Computed values

monoclinic Li₃Tl₂RhO₆ (No. 12) by DFT-r2SCAN → calculated direct gap Eg^dir 1.12 eV, calculated band gap with SOC 0.90 eV
C37H28O4 (I-4) by DFT-HSE06 → calculated direct gap Eg^dir 4.32 eV, calculated band gap with SOC 4.29 eV